r2SCAN with a full core hole gives a hydroxyl's O at interstitial H (charge +1) in amorphous In-Ga-Zn oxide (In:Ga:Zn = 4:1:1) (remark: such values missed their lab check; a learned potential made the glass; some sites aren't minima in HSE06; some sites include a lasting rearrangement of the glass) a 4-site mean of the normalised first moment M1/M0 of the O K-edge XAS for absorbers bonded to 2 In (528–548 eV integration window, 1 eV broadening, calibrated against the measured ZnO peak) of 539.26 eV, a normalized first moment of the O K-edge XAS (528 to 548 eV, 1 eV broadening, aligned to the measured ZnO peak), averaged across the 4 sites with bonds to 2 In and 1 Ga of 539.48 eV, a normalized first moment of the O K-edge XAS (528 to 548 eV, 1 eV broadening, aligned to the measured ZnO peak), averaged across the 6 sites with bonds to 2 In and 1 Zn of 539.31 eV, a 11-site mean of the normalised first moment M1/M0 of the O K-edge XAS for absorbers bonded to 3 In (528–548 eV integration window, 1 eV broadening, calibrated against the measured ZnO peak) of 539.19 eV, a mean shift of the O K-edge absorption onset relative to the same atom in the defect-free structure (30 sites) of 1.88 eV and a shift in the O K-edge onset energy relative to the same atom in the defect-free structure, lowest value among 30 sites of 1.05 eV.